Calculated properties

binary-encounter-Bethe (BEB) theory on Hartree-Fock orbitals with an ωB97M-V threshold gives gaseous NbCl4(NEtMe) (name: tetrachloro(ethylmethylamido)niobium) (remark: not checked against measurements) a Maxwell-averaged electron ionisation rate coefficient ⟨σv⟩ at T_e = 2 eV of 3.9e-16 m³/s, a Maxwell-averaged electron ionisation rate coefficient ⟨σv⟩ at T_e = 3 eV of 3.8e-15 m³/s, a Maxwell-averaged electron ionisation rate coefficient ⟨σv⟩ at T_e = 5 eV of 2.9e-14 m³/s and a Maxwell-averaged electron ionisation rate coefficient ⟨σv⟩ at T_e = 10 eV of 1.6e-13 m³/s.

binary-encounter-Bethe (BEB) theory on G0W0 levels//ωB97X-D3(BJ) predicts that gaseous Mo(NH2)2 (name: diamidomolybdenum) (remark: not checked against measurements) has a Maxwell-averaged electron ionisation rate coefficient ⟨σv⟩ at T_e = 2 eV of 1.1e-15 m³/s, a Maxwell-averaged electron ionisation rate coefficient ⟨σv⟩ at T_e = 3 eV of 5.9e-15 m³/s, a Maxwell-averaged electron ionisation rate coefficient ⟨σv⟩ at T_e = 5 eV of 2.7e-14 m³/s and a Maxwell-averaged electron ionisation rate coefficient ⟨σv⟩ at T_e = 10 eV of 1.1e-13 m³/s.

binary-encounter-Bethe (BEB) theory on G0W0 levels//ωB97X-D3(BJ) predicts that gaseous In(SiH3)2 (name: bis(silyl)indium) (remark: not checked against measurements) has a Maxwell-averaged electron ionisation rate coefficient ⟨σv⟩ at T_e = 2 eV of 1.1e-15 m³/s, a Maxwell-averaged electron ionisation rate coefficient ⟨σv⟩ at T_e = 3 eV of 6.4e-15 m³/s, a Maxwell-averaged electron ionisation rate coefficient ⟨σv⟩ at T_e = 5 eV of 3.1e-14 m³/s and a Maxwell-averaged electron ionisation rate coefficient ⟨σv⟩ at T_e = 10 eV of 1.3e-13 m³/s.

binary-encounter-Bethe (BEB) theory on Hartree-Fock orbitals with an ωB97M-V threshold predicts that gaseous SnH3(hmds) (name: (bis(trimethylsilyl)amido)trihydridotin) (remark: not checked against measurements) has a Maxwell-averaged electron ionisation rate coefficient ⟨σv⟩ at T_e = 2 eV of 6.3e-16 m³/s, a Maxwell-averaged electron ionisation rate coefficient ⟨σv⟩ at T_e = 3 eV of 5.4e-15 m³/s, a Maxwell-averaged electron ionisation rate coefficient ⟨σv⟩ at T_e = 5 eV of 3.7e-14 m³/s and a Maxwell-averaged electron ionisation rate coefficient ⟨σv⟩ at T_e = 10 eV of 2e-13 m³/s.